Computed values

LAK on r2SCAN geometries gives an In atom (neighbours O at 2.10, 2.14, 2.19, 2.21 and 2.25 Å; nearest metal In at 3.23 Å; 4.96 Å from the defect) at an O vacancy (charge +1; the missing O was bonded to 1 In, 1 Ga and 2 Zn; nearest metals Ga at 1.9 Å, Zn at 2.2 Å, Zn at 2.3 Å, In at 2.5 Å and Zn at 3.3 Å) in a-InGaZnO₄ (remark: a learned potential made the glass; it may ionize in a larger cell; this form is never the stable one in HSE06) a site-projected s spin magnetisation (PAW sphere) of 0.008 electrons, a p-orbital spin population in the atom's PAW sphere of 0.002 electrons and a d spin density integrated over the atom's PAW sphere of 0.000 electrons.

r2SCAN predicts that an In atom (neighbours O at 2.04, 2.05 and 2.09 Å; nearest metal Ga at 3.31 Å; 1.66 Å from the defect) with the most spin in its sphere at an O vacancy (charge +1; the missing O was bonded to 3 In; nearest metals In at 1.7 Å, In at 2.2 Å, In at 2.3 Å, In at 3.2 Å and In at 3.6 Å) in amorphous indium gallium zinc oxide with an atomic ratio of In:Ga:Zn = 10:1:1 (remark: a learned potential made the glass; this form is never the stable one in HSE06) has a site-projected s spin magnetisation (PAW sphere) of 0.110 electrons, a p-orbital spin population in the atom's PAW sphere of 0.097 electrons and a d spin density integrated over the atom's PAW sphere of 0.002 electrons.

LAK on r2SCAN geometries gives a Ga atom (neighbours O at 1.79, 1.79 and 1.83 Å; nearest metal In at 2.90 Å; 2.42 Å from the defect) at an O vacancy (charge +1; the missing O was bonded to 2 Ga and 1 Zn; nearest metals Zn at 2.0 Å, Ga at 2.3 Å, Ga at 2.4 Å, Ga at 3.0 Å and In at 3.4 Å) in amorphous In-Ga-Zn oxide (In:Ga:Zn = 1:3:2) (remark: a learned potential made the glass; this form is never the stable one in HSE06) a site-projected s spin magnetisation (PAW sphere) of 0.042 electrons, a p-orbital spin population in the atom's PAW sphere of 0.065 electrons and a d spin density integrated over the atom's PAW sphere of 0.017 electrons.

LAK on r2SCAN geometries predicts that a Zn atom (neighbours O at 1.97, 1.98, 2.01 and 2.02 Å; nearest metal Zn at 2.89 Å; 5.1 Å from the defect) at an O vacancy holding one H (charge 0; as H on metal; the missing O was bonded to 2 Ga and 1 Zn; nearest metals Ga at 1.9 Å, Zn at 2.5 Å, Ga at 2.7 Å, Zn at 3.1 Å and Zn at 3.2 Å) in amorphous indium gallium zinc oxide with an atomic ratio of In:Ga:Zn = 1:1:2 (remark: a learned potential made the glass; this form is never the stable one in HSE06) has a site-projected s spin magnetisation (PAW sphere) of 0.004 electrons, a p-orbital spin population in the atom's PAW sphere of 0.003 electrons and a d spin density integrated over the atom's PAW sphere of 0.002 electrons.

LAK on r2SCAN geometries predicts that a Ga atom (neighbours O at 1.82, 1.88 and 1.90 Å; nearest metal Zn at 2.90 Å; 1.72 Å from the defect) with the most spin in its sphere at an O vacancy (charge +1; the missing O was bonded to 2 Ga and 1 Zn; nearest metals Ga at 1.7 Å, Ga at 1.7 Å, Zn at 2.0 Å, Zn at 3.1 Å and Zn at 3.5 Å) in amorphous indium gallium zinc oxide with an atomic ratio of In:Ga:Zn = 1:3:6 (remark: a learned potential made the glass; this form is never the stable one in HSE06) has a site-projected s spin magnetisation (PAW sphere) of 0.141 electrons, a p-orbital spin population in the atom's PAW sphere of 0.124 electrons and a d spin density integrated over the atom's PAW sphere of 0.002 electrons.

LAK on r2SCAN geometries predicts that an O atom (neighbours Ga at 1.90 Å (which has 4 O), Ga at 1.91 Å (5 O), Ga at 1.95 Å (4 O); 2.4 Å from the defect) at interstitial H (charge 0; as H on metal; nearest metals Ga at 1.8 Å, Ga at 1.9 Å, Ga at 2.4 Å, Ga at 2.9 Å and Ga at 3.0 Å) in a-Ga₂O₃ (remark: a learned potential made the glass; the structure isn't a minimum in HSE06; this form is never the stable one in HSE06) has a site-projected s spin magnetisation (PAW sphere) of 0.006 electrons and a p-orbital spin population in the atom's PAW sphere of 0.062 electrons.

LAK on r2SCAN geometries predicts that an O atom (neighbours Zn at 1.83 Å (which has 3 O), Zn at 2.00 Å (4 O), Zn at 2.01 Å (4 O), Zn at 2.18 Å (4 O); 2.49 Å from the defect) at an O vacancy (charge +1; the missing O was bonded to 4 Zn; nearest metals Zn at 2.0 Å, Zn at 2.0 Å, Zn at 2.1 Å, Zn at 2.2 Å and Zn at 2.8 Å) in amorphous Ga-Zn mixed oxide with a molar Ga-to-Zn ratio of 1:5 (remark: a learned potential made the glass; it may ionize in a larger cell; this form is never the stable one in HSE06) has a site-projected s spin magnetisation (PAW sphere) of 0.005 electrons and a p-orbital spin population in the atom's PAW sphere of 0.029 electrons.

r2SCAN predicts that an In atom (neighbours O at 2.09, 2.13, 2.15, 2.15 and 2.23 Å; nearest metal Zn at 3.01 Å; 4.16 Å from the defect) at an O vacancy (charge +1; the missing O was bonded to 2 In, 1 Ga and 1 Zn; nearest metals In at 2.4 Å, In at 2.4 Å, Zn at 2.5 Å, Ga at 2.7 Å and Ga at 3.2 Å) in amorphous In-Ga-Zn oxide (In:Ga:Zn = 2:1:3) (remark: a learned potential made the glass; it may ionize in a larger cell; this form is never the stable one in HSE06) has a site-projected s spin magnetisation (PAW sphere) of 0.002 electrons, a p-orbital spin population in the atom's PAW sphere of 0.001 electrons and a d spin density integrated over the atom's PAW sphere of 0.001 electrons.